1. diamond cubic Si (Fd-3m), Be substitutional, charge -2, Td symmetry, local vibrational mode: the only one, 3-fold degenerate: RPBE at r²SCAN's lattice ω_harm (64-site cell, 1 k-point) 615 1/cm
2. gaseous InMe(AsH3), name: (arsine)(methyl)indium: ωB97X-D3(BJ) R_In–C 2.252 Å, R_In–As 3.270 Å, arsenic–indium–carbon angle 72 deg
3. reaction iPr-dad* → 2 CH3CH(CH3)NCH* on Ni/Si-terminated NiSi(111), iPr-dad: 1,4-diisopropyl-1,4-diazabutadiene: r²SCAN+rVV10//rev-vdW-DF2 (remark: the same calculation in rev-vdW-DF2 missed its lab check; the surface itself rearranges; the barrier may be too low, as DFT didn't follow the whole path) energy barrier for the surface reaction from the adsorbed initial state 0.79 eV
4. loss of NH2 from WCl3(NH2) to give WCl3 in the gas phase: PBE0-D3(BJ)//ωB97X-D3(BJ) (remark: not checked against measurements) 0 K bond dissociation energy 3.55 eV
5. CHCHCHCHCH/Ru(10-11): r²SCAN+rVV10//rev-vdW-DF2 (remark: the same calculation in rev-vdW-DF2 missed its lab check) E_f (vs. CH4(g), H2(g)) 3.52 eV
6. tetragonal (P42/nmc) HfO2 with N on 3.12% of the anion sites and F on 3.12% of the anion sites, Hf32O60N2F2 supercell, zero stress: r²SCAN+rVV10 (remark: not checked against measurements; the tetragonal cell is distorted, and is tetragonal only on average) direction-averaged optical permittivity 4.75
7. low-density a-InGaZnO4 model with ρ = 4.75 g·cm⁻³, 24 Zn atoms, pristine, quenched model 6: HSE06 on r²SCAN geometries (remark: such values missed their lab check; a learned potential made the glass) overall mean magnitude of the ⁶⁷Zn NMR quadrupolar coupling C_Q 28.4 MHz, mean absolute value of C_Q (e²qQ/h) for ⁶⁷Zn in the 4 ZnO3 polyhedra 50.8 MHz, mean absolute value of C_Q (e²qQ/h) for ⁶⁷Zn in the 18 ZnO4 polyhedra 24.3 MHz
8. SiF(CH3)3* → Si(CH3)3* + F* on W(110): RPBE//rev-vdW-DF2 (remark: the reactant is unbound in this method, so this means little) energy barrier for the surface reaction from the adsorbed initial state 1.08 eV